a shorted capacitor of polar (Pca21) Hf0.5Zr0.5O2 (001) between N-ended TiN(111) electrodes, 8 cation planes thick, ordered alloy, rock-salt TiN strained to fit the film, abrupt single-domain model, polarization counted from cubic fluorite, with 1/2 H added for each outermost cation at its top interface, polarized toward the top interface
functional: PBEsol on r²SCAN+rVV10 geometries
remark: not checked against measurements; an electrode reconstructed; an electrode reconstructed in the reference capacitor; includes any change in the interface's reconstruction
change in total energy upon H addition to the stoichiometric interface, vs. H2 at 0 K, uncorrected: -0.72 eV per H added

shorted FeCAP made of (001)-oriented Pca21 ZrO2 and (111)-oriented, titanium-terminated TiN electrodes, 8 cation planes thick, rock-salt TiN strained to fit the film, abrupt single-domain model, polarization counted from cubic fluorite, with 1/2 H added for each outermost cation at its top interface, polarized toward the top interface
functional: LDA on r²SCAN+rVV10 geometries
remark: not checked against measurements; includes any change in the interface's reconstruction
change in total energy upon H addition to the stoichiometric interface, vs. H2 at 0 K, uncorrected: -1.18 eV per H added